DFT results

crystal & symmetry & system & functional & remark & result \\
\hline
tetragonal titanium niobium selenide (TiNbSe) & P4/nmm & two-dimensional crystal, layer count 2 & r2SCAN+D3(BJ) & - & density of states within about 0.2 eV of the Fermi energy 0.567 states/eV per atom \\
tetragonal intermetallic NiAu₃ & P4/mmm & (110) surface plane, film 6.1 angstroms in thickness & r2SCAN & doubtful & density of states within about 0.2 eV of the Fermi energy 1.064 states/eV per atom \\
orthorhombic intermetallic ZrCoGa₂ & Cmcm & (001) surface plane, film 9.5 angstroms in thickness & r2SCAN+rVV10 & - & density of states within about 0.2 eV of the Fermi energy 0.463 states/eV per atom \\
Mn2ZnC & R3m & (11-20) surface, 7.0 Å film & PBEsol & - & density of states within about 0.2 eV of the Fermi energy 0.665 states/eV per atom; spin polarisation of the electronic states near the Fermi level -0.75 %; maximum site-projected spin moment 2.454 μB \\
CoCu2Al4 & - & (100) film, about 12 Å thick (on the ordered crystal's own axes), with Mg for the outermost Al & HSEsol & - & density of states within about 0.2 eV of the Fermi energy 0.359 states/eV per atom \\
Mg3Zn2In & - & (110) film, about 9 Å thick (on the ordered crystal's own axes), with Ag for the outermost Mg & HSE06 & doubtful & density of states within about 0.2 eV of the Fermi energy 0.360 states/eV per atom \\
hexagonal lanthanum chromium aluminum germanide (La₃CrAl₃Ge₂) & P6̄2m & (101̄0) surface plane, film 12.4 angstroms in thickness & r2SCAN & - & density of states within about 0.2 eV of the Fermi energy 0.317 states/eV per atom; spin polarisation of the electronic states near the Fermi level 1.45 %; maximum site-projected spin moment 3.585 μB \\
RhPt & R-3m & (10-11) surface, 7.0 Å film & PBEsol & - & density of states within about 0.2 eV of the Fermi energy 1.842 states/eV per atom \\
intermetallic Sc₄Co₂Au & - & (0001) slab, thickness ≈ 14 Å, indices referred to the ordered cell, Zr substituted for the outermost Sc & HSE06 & - & density of states within about 0.2 eV of the Fermi energy 0.356 states/eV per atom \\
tetragonal intermetallic Rh₄Ni & I4/m & (110) surface plane, film 12.5 angstroms in thickness & r2SCAN+rVV10 & - & density of states within about 0.2 eV of the Fermi energy 1.569 states/eV per atom \\
rhombohedral intermetallic BaPt₂In & R3̄m & (112̄0) surface plane, film 9.3 angstroms in thickness & MVS & doubtful & density of states within about 0.2 eV of the Fermi energy 0.423 states/eV per atom \\
orthorhombic intermetallic Ti₅VGa₆ & Immm & (001) surface plane, film 5.8 angstroms in thickness & BEEF-vdW & - & density of states within about 0.2 eV of the Fermi energy 1.107 states/eV per atom \\
tetragonal intermetallic Ni₂CuAl₃ & P4/mmm & (110) surface plane, film 8.2 angstroms in thickness & LDA & doubtful & density of states within about 0.2 eV of the Fermi energy 0.381 states/eV per atom \\
IrRhIn2 & Fm-3m & - & HISS+SOC & - & density of states within about 0.2 eV of the Fermi energy 0.376 states/eV per atom; mean Fermi velocity ⟨vF⟩ 4.862 10⁵ m/s \\
rhombohedral intermetallic Sc₄Au₂CuGa & R3̄m & (112̄0) surface plane, film 4.7 angstroms in thickness & PBEsol & - & density of states within about 0.2 eV of the Fermi energy 0.906 states/eV per atom \\
monoclinic intermetallic NbPt₆Ni₂ & C2/m & - & r2SCAN & - & density of states within about 0.2 eV of the Fermi energy 0.922 states/eV per atom \\